- Sc⁺ + SH⁻ ion-pair channel in electron collisions with gas-phase Sc(SH): CCSD(T)//ωB97X-D3(BJ) (remark: not checked against measurements; a ground state's spin is unsure) thermochemical threshold energy at 0 K 7.49 eV
- the gas-phase dissociative ionization e⁻ + TaCl3(NH2) → TaCl2(NH2) + Cl⁺ + 2 e⁻: CCSD(T)//ωB97X-D3(BJ) (remark: not checked against measurements; a ground state's spin is unsure) thermochemical threshold energy at 0 K 17.30 eV
- gas-phase ion-pair dissociation e⁻ + TaHCl3 → TaHCl2⁺ + Cl⁻ + e⁻: CCSD(T)//ωB97X-D3(BJ) (remark: not checked against measurements) thermochemical threshold energy at 0 K 8.86 eV
- formation of the SiO(OH)⁺/OH⁻ ion pair in electron collisions with free SiO(OH)2 molecules: PBE0-D3(BJ)//ωB97X-D3(BJ) (remark: not checked against measurements) thermochemical threshold energy at 0 K 12.90 eV